DFT results

DFT-r2SCAN predicts that an O atom (bonded to 1 In and 3 Zn at 1.93 to 2.20 Å) in In-Ga-Zn oxide (amorphous, 1:3:6 metal atomic ratio) (non-defective cell, melt-quench realization 2) (remark: such values missed their lab check; a learned potential made the glass) has a quadrupole coupling C_Q of ¹⁷O of -2.20 MHz and a field-gradient asymmetry η of 0.12.
r2SCAN + a Boltzmann size-effect model gives Heusler Cu2HfAl [Fm-3m, #225] (single-crystalline, (110) top surface, in-plane current with I ⟂ [1-10], specularity parameter p = 0 at all surfaces) (remark: not checked against measurements; its bulk resistivity comes from a calculation that missed its lab check) a square-wire resistivity at 295 K (5 nm wide) of 27.7 μΩ cm, a square-wire resistivity at 295 K (10 nm wide) of 20.6 μΩ cm and a square-wire resistivity at 295 K (20 nm wide) of 16.8 μΩ cm.
rev-vdW-DF2 gives the net deposition reaction TiF4 (g) + 2 Si2H6 (g) -> TiSi2 (s) + 2 SiF2 (g) + 6 H2 (g) (remark: this method missed its lab check, putting depositions too far uphill) an electronic reaction energy of 1.21 eV, a reaction free energy with each gas at 1 bar (200 °C) of -1.75 eV, a reaction free energy with each gas at 1 bar (300 °C) of -2.30 eV and a reaction free energy with each gas at 1 bar (400 °C) of -2.86 eV.
rev-vdW-DF2//r2SCAN+rVV10 gives the reaction Y* + ZrCl4(g) → [1 Zr in Y's place, with 1 Cl adsorbed]* + YCl3(g) at a top Y atom (originally bonded to 5 O) on clean Y2O3(111) surface of the bixbyite phase (A = 1.94 nm² per surface cell) (remark: not checked against measurements) a reaction energy of the conversion of -1.68 eV.
rev-vdW-DF2 on r2SCAN+rVV10 geometries gives the reaction Si-F + H2O → Si-OH + HF of one molecule with one Si-F bond in fluorosilicate glass (SiOF) with 7% F (modelled as Si36F8O68) (at one 1.58 Å bond picked as typical, with the attacked Si bonded to F at 1.58, O at 1.60, O at 1.60 and O at 1.63 Å, and the leaving F to 1 Si) (remark: not checked against measurements; the glass is a bond-switching model) an energy of the molecule beside the bond before it reacts (relative to the free gas and the empty glass) of -0.42 eV.
rev-vdW-DF2 gives the band of the bend of OH bonded to two Hf (mixed with the Hf-O stretch of OH bonded to two Hf; the 4th highest in wavenumber of 5 such; one mode per cell) at the reacting site before the step O-H* + O-HfCl3* → (O)2HfCl2* + HCl (earlier: HfCl4 binds at O-H and loses Cl as HCl) on OH-covered monoclinic HfO2(-111) (2.3 terminal OH nm⁻², 2.3 bridging OH nm⁻²) (A_cell = 1.3 nm²) (remark: not checked against measurements; less sure, as it couples to atoms that were held) an infrared intensity (per cell, field normal to the surface) of 0.2 km/mol.
HSE06-D3(BJ)//r2SCAN+rVV10 gives the reaction [C4H9O3P]H* + Ru(EtCp)2 → [C4H9O3P]Ru(EtCp)* + EtCpH (Ru(EtCp)2 = bis(ethylcyclopentadienyl)ruthenium) at a full inhibitor layer of butylphosphonic acid (bound by BuPO3H2 + OH* → PC4H10O3* + H2O; 3.4 per nm²) on a-SiO2 with an OH site density of 4.1 sites/nm² (slab cell with a surface area of 1.45 nm²) (remark: not checked against measurements; from a constrained structure, not a true saddle; one patch of a glass that a learned potential made; the slab has a lower form) a transition-state energy (relative to the separated reactants) of 2.41 eV and an activation barrier (from the adsorbed state) of 3.27 eV.
r2SCAN+rVV10 gives rutile TiO2 with 6 Ti replaced by Sn in a supercell of 8 formula units (single quasirandom supercell with Cm symmetry at zero stress, a ≤ b along the ideal rutile axes) (remark: not checked against measurements; functionals disagree on whether it's polar; undoped rutile TiO2 comes out much too soft; includes local shifts around the defects) a mean polar displacement of Ti along a of 0.037 Å, a mean polar displacement of Ti along b of 0.037 Å and a mean polar displacement of Ti along c of 0.009 Å.
r2SCAN+rVV10 gives the etch reaction LaF3(s) + 2 HCOOH(g) → LaF(HCOO)2(g) + 2 HF(g) of LaF3 bulk phase [P-3c1] an overall reaction energy per atom removed of 4.31 eV.
r2SCAN-D4/SMD//B3LYP-D4 with no outer waters gives the aqueous conversion of C4H5O6⁻ (singlet, protonated at alcohol O ×2 and carboxyl O) to C4H5O6⁻ (singlet, closed by a hydrogen bond from an acidic OH to another of its oxygens, protonated at alcohol O ×2 and carboxyl O) (ligand, in any protonation state: L-tartrate) (remark: not checked against measurements) a standard Gibbs energy change at 25 °C of -18.7 kJ/mol.
DFT-r2SCAN gives an O atom (bonded to 2 In and 1 Ga; 3.13 Å from the defect) at an O vacancy holding two H (charge 0; as two H on metals; the missing O was bonded to 1 In, 1 Ga and 1 Zn; nearest metals Ga at 1.8 Å, Zn at 2.2 Å, In at 2.3 Å, Zn at 2.8 Å and Ga at 3.6 Å) in InGaZnO4 in the amorphous phase (remark: such values missed their lab check; a learned potential made the glass; includes a lasting rearrangement of the glass) a quadrupole coupling C_Q of ¹⁷O of 6.54 MHz and a field-gradient asymmetry η of 0.49.
r2SCAN+rVV10 predicts that polar orthorhombic (Pca21) Hf0.5Zr0.5O2 with Sc on 6.25% of the cation sites and compensating vacancies on 1.56% of the O sites (stress-free, one quasi-random Hf15Zr15Sc2O63 cell, single domain, axis 1 the long one and 3 along the polarization as counted from fluorite) has a clamped-ion piezoelectric constant e33 of 0.60 C/m², an internal-strain part of the piezoelectric constant e33 of -1.92 C/m² and a clamped-ion elastic constant C33 of 435 GPa.
DFT-r2SCAN gives an unsupported 0.41-nm-thick nanosheet with (100) faces, made of metallic silver (Ag) [Fm-3m, #225] (thickness 2 ML, temperature 300 K, current direction [001]) (remark: not checked against measurements) a ballistic conductance per width (Fermi level shifted by -0.2 eV) of 5.12 G₀/nm, a ballistic conductance per width (Fermi level shifted by -0.1 eV) of 5.23 G₀/nm, a ballistic conductance per width (Fermi level shifted by +0.1 eV) of 5.43 G₀/nm and a ballistic conductance per width (Fermi level shifted by +0.2 eV) of 5.52 G₀/nm.
r2SCAN-D4//ωB97X-D3(BJ) gives the gas-phase ion-pair dissociation e⁻ + WF4Cl2 → WF3Cl2⁺ + F⁻ + e⁻ (remark: not checked against measurements) a thermochemical threshold energy at 0 K of 9.92 eV.
RPA+rSE@PBEsol//r2SCAN+rVV10 gives SiCl4 on the wurtzite ZnO (10-10) surface, bare (molecular adsorption, coverage 0.75 nm⁻²) (remark: not checked against measurements; at best metastable, as a reacted form is lower in r2SCAN+rVV10) an adsorption energy (negative if bound) of -0.67 eV.
rev-vdW-DF2 predicts that CH2CHCH adsorbed on Ir(111) has a net Bader charge on the adsorbate of -0.27 e, a work function change on adsorption (one adsorbate per 1.03 nm²) of -0.63 eV and a highest harmonic wavenumber of the adsorbate of 3018 cm-1.
ωB97M-V/SMD//B3LYP-D4 predicts that the aqueous cleavage of the Ga-O bond of Ga(OH)2(H2O)-OSn(OH)3 (a cluster model of an oxide of In, Ga, Zn or Sn, such as IGZO or ITO) by acid hydrolysis with H3O⁺ (3 further explicit waters, etchant at 1 mol/L, hydrolysis) (remark: this method missed its lab check; the change with temperature is unreliable; the metal has fewer neighbors than in many solids, so may react far more easily than its film; the metal may hold too few waters; ωB97M-V's barriers on metals are below measured ones; forms with a further bridge, which can be much lower, were left out) has a Gibbs energy barrier at 80 °C (largest rise from the reactants or any minimum reached first) of 55.7 kJ/mol, a log10 of the Eyring rate per bond in s⁻¹ (80 °C, 1 mol/L of etchant) of 4.6, a Gibbs energy barrier at 160 °C (largest rise from the reactants or any minimum reached first) of 58.8 kJ/mol and a log10 of the Eyring rate per bond in s⁻¹ (160 °C, 1 mol/L of etchant) of 5.9.
ωB97M-V/SMD//B3LYP-D4 with 12 explicit outer waters gives the aqueous species Ni(NO3)3(H2O)3⁻ (octahedral, triplet, ligand bound by 3 O; ligand, in any protonation state: nitrate) a total intrinsic atomic orbital charge on the outer waters of -0.05 e.
r2SCAN + transition-state theory with a kT/h prefactor predicts that ordinary Ga–O bond in the vicinity of the interface of amorphous Al2O3 on amorphous InGaZn4O7 (0.3 Å into the amorphous InGaZn4O7 from interface 1, total charge 0, reaction: Ga-O + H2 → Ga-H + H-O) (remark: one path at one site in one model; an end point may not be fully relaxed; the products have a lower arrangement; not checked against measurements) has a log10 of the zero-point-corrected reverse rate per second (at 125 °C) of 10.8 and a log10 of the zero-point-corrected reverse rate per second (at 400 °C) of 11.9.
ωB97M-V//ωB97X-D3(BJ) gives gaseous Al(C5Me5) (name: (pentamethylcyclopentadienyl)aluminium) (remark: not checked against measurements) a vertical ionization energy of 7.44 eV and an adiabatic ionization energy of 7.13 eV.
r2SCAN+rVV10//rev-vdW-DF2 predicts that cyclo-C(CH2)CHCHCHCH_ads at the Ru(0001) surface (remark: the same calculation in rev-vdW-DF2 missed its lab check on binding energies) has a harmonic free energy of adsorption at 10 Pa (200 °C) of -2.87 eV, a harmonic free energy of adsorption at 10 Pa (300 °C) of -2.58 eV and a harmonic free energy of adsorption at 10 Pa (400 °C) of -2.29 eV.
DFT-r2SCAN gives Sn at the Σ9 (114)[1-10] symmetric tilt grain boundary in bcc Mo (substituting for Mo, 4.75 solute atoms per nm²) a shortest Sn-Mo distance of 2.76 Å, a Bader charge of the Sn solute of 0.01 e and an expansion normal to the boundary, relative to the clean one of 0.20 Å.
transition-state theory on ωB97M(2)//PBE0-D3(BJ) predicts that the gas-phase reaction Zr(NEt2)4 + H2O → Zr(NEt2)3(OH) + HNEt2 (remark: not checked against measurements; the reactants first form a complex; the barrier from the reactants' complex may be much higher) has a log10 of the rate per molecule in s⁻¹ under 100 Pa of the co-reactant (200 °C) of 2.7, a log10 of the rate per molecule in s⁻¹ under 100 Pa of the co-reactant (300 °C) of 2.5 and a log10 of the rate per molecule in s⁻¹ under 100 Pa of the co-reactant (400 °C) of 2.4.
DFT-r2SCAN predicts that an aluminum-on-palladium antisite in PdAl [P2_13, #198] has a relaxation volume (128-site supercell) of 3.1 Å³ and a Bader charge of the antisite Al atom of 0.68 e.
LAK on r2SCAN geometries predicts that an O atom (bonded to 3 Ga; 3.69 Å from the defect) at interstitial H (charge +1; as a hydroxyl; nearest metals Ga at 2.5 Å, Ga at 2.6 Å, In at 2.7 Å, In at 2.8 Å and In at 2.9 Å) in amorphous In-Ga oxide (In:Ga = 2:1) (remark: such values missed their lab check; a learned potential made the glass) has a quadrupole coupling C_Q of ¹⁷O of 5.01 MHz.
transition-state theory on r2SCAN+rVV10 predicts that the reaction Nb-O + H2O → Nb-OH + H-O of one molecule with one Nb-O bond in Nb2O5 glass (site selected as typical, Nb–O distance 2.05 Å, first shell of 7 O for the attacked Nb and 2 Nb for the leaving O, Nb–O–Nb = 110°) (remark: not checked against measurements; a learned potential made the glass; other bonds change too; includes the molecule's move from another atom, where it may react more easily; the attacked bond doesn't fully break; no tunnelling or back reaction) has a log10 of the prefactor in s⁻¹ (including the zero-point term, 25 °C) of 14.3, a log10 of the prefactor in s⁻¹ (including the zero-point term, 400 °C) of 13.3 and a log10 of the prefactor in s⁻¹ (including the zero-point term, 900 °C) of 13.0.
rev-vdW-DF2 predicts that Mo(NH)F6/β-Mo2N(001) (mixed Mo/N termination) (remark: this method missed its lab check; some starts fell apart, so it may be short-lived) has a formation energy (against Mo(s), HF(g), NH3(g) and H2(g)) of -5.05 eV.
DD-PBE0 gives oxygen vacancy in amorphous Ga–Zn–O (Ga:Zn = 1:2) (sample average) (remark: a learned potential made the glass; not checked against measurements) a transition level below conduction band (+2/0, between each charge's most stable site) of 0.61 eV.
rev-vdW-DF2//r2SCAN+rVV10 gives the reaction Ga(CH3)3(g) → Ga(CH3)2* + CH3* (dissociative adsorption; Ga(CH3)2 goes to the Ge atom and CH3 to the Si atom) at neighbouring atoms of two dimers in one row (bare Si and bare Ge) on Si(001)-(2×1):H surface, apart from the reacting sites (lateral cell area of 2.36 nm²) (remark: not checked against measurements) an adsorption energy before reaction (negative if bound) of -0.88 eV and a reaction energy (from the separated reactants to the product) of -2.78 eV.
DFT-r2SCAN predicts that β-Ga2O3 (C2/m) with Ta on 2.5% of the Ga sites (9.5×10²⁰ cm⁻³) (periodic array of neutral dopants, site beside 6 O, at the undoped r2SCAN lattice, no spin-orbit coupling) (remark: not checked against measurements) has a share of the conduction band edge on Ta of 3.4 % and a spin splitting of the conduction band edge (minority minus majority) of 0.036 eV.
DFT (LDA) gives In-doped wurtzite AlN with In on 8.33% of cation sites ((0001) film, equibiaxial strain +1%, one SQS realization, cell contents Al44In4N48) (remark: the same calculation in r2SCAN+rVV10 missed its lab check) an electromechanical coupling kt² of 9.3 %.
HSE06 on r2SCAN+rVV10 geometries predicts that GaN in the flat-layer P6_3/mmc-type hexagonal structure (planarity imposed), cation sites 18.8% occupied by Si and 6.25% vacant for charge neutrality (σ = 0, single SQS configuration, Ga36Si9N48) (remark: not checked against measurements) has an energy relative to the wurtzite phase of 425.2 meV per formula unit.